Compound, Symmetry, Functional, Remark, ΔHf [eV atom⁻¹]
Ba₂HfPtO₆, "Fm-3m, cubic", r²SCAN, -, -2.76
Cu₂HgPbSSe₃, "Cm, monoclinic", LDA, doubtful: it includes the strain energy of another functional's geometry, -0.21
HfNi₄Cu, "F-43m, cubic", WC, doubtful: it includes the strain energy of another functional's geometry, -0.40
WPd₂Ag, "P4/mmm, tetragonal", MACE-MPA-0 (machine-learned potential), -, -0.05